DFT results

Crystal	Symmetry	Method	Result
NaPb₂AlF₈	P-1	DFT-HSE06	calculated minimum direct energy gap 6.18 eV; calculated energy gap including spin-orbit interaction 5.70 eV; calculated spin-orbit-corrected direct band-gap energy 5.83 eV
Hg₂CrPaO₆	R-3	r2SCAN+U	calculated minimum direct energy gap 1.45 eV; calculated energy gap including spin-orbit interaction 1.12 eV
Li₆NI₂F	Pmmn	DFT-r2SCAN	calculated minimum direct energy gap 2.73 eV; calculated energy gap including spin-orbit interaction 2.61 eV
SrCuCmS₃	Cmcm	DFT-HSE06	calculated minimum direct energy gap 2.48 eV; calculated energy gap including spin-orbit interaction 2.21 eV
Ta3TeBr4Cl3	P3m1	DFT-HSE06	calculated minimum direct energy gap 1.55 eV; calculated energy gap including spin-orbit interaction 1.55 eV; calculated spin-orbit-corrected direct band-gap energy 1.55 eV
Cs₃VS₄	Pnma	DFT-HSE06	calculated minimum direct energy gap 2.88 eV; calculated energy gap including spin-orbit interaction 2.87 eV
Ba₄NpS₆	R-3c	DFT-HSE06	calculated minimum direct energy gap 2.62 eV
CsAg₃Ca₄Br₁₂	Im-3	r2SCAN+rVV10	calculated minimum direct energy gap 3.50 eV